[CHGNet 0.3.0 (machine-learned potential)] Cs2F6MoNa (Fm-3m, #225) (remark: without LO-TO splitting): ω_max(Γ) = 466 1/cm